Simulation summary

Au4MnS4 (space group I-42m) was studied in r2SCAN+rVV10, where its calculated energy gap equals 0.00 eV. C4H3N3 (space group #7) (+1.5% uniaxial strain along [001]) was studied in LDA, where its calculated energy gap equals 4.21 eV.